Within r2SCAN+rVV10, a free-standing (011) film of 8 cation layers cut from monoclinic (P21/c) HfO2 (with 3 × (O replaced by NH) on each face per 37 Å² cell) (remark: not checked against measurements; sensitive to the arrangement of H; the k-mesh can miss a band edge) is found to have an ionisation energy (mean of both faces) of 5.38 eV, an electron affinity (mean of both faces) of 1.38 eV and a theoretical band gap (counting any surface states) of 4.0 eV.
a freestanding Hf0.5Zr0.5O2 membrane with (111) faces and 5 cation layers, derived from the monoclinic P21/c polymorph (Hf and Zr in alternate planes, with 2 × (O replaced by 2 F) on each face per 49 Å² cell) was studied in one-shot HSE06 on r2SCAN+rVV10 orbitals and geometries (remark: not checked against measurements; the k-mesh can miss a band edge), where its ionisation energy (face with the higher vacuum level) equals 9.26 eV, its ionisation energy (face with the lower vacuum level) equals 9.21 eV, its electron affinity (face with the higher vacuum level) equals 3.65 eV, its electron affinity (face with the lower vacuum level) equals 3.60 eV and its theoretical band gap (counting any surface states) equals 5.6 eV.